Simulation summary

Compound & Symmetry & Theory & V/N [A^3/atom] \\
\hline
Ca2TiMoO6 & Fm-3m & DFT-PBE & 12.1 \\
SnIn$_2$S$_2$Te$_2$ & I$\bar{4}$m2, #119 & PET-MAD-S 1.6 (machine-learned potential) & 27.9 \\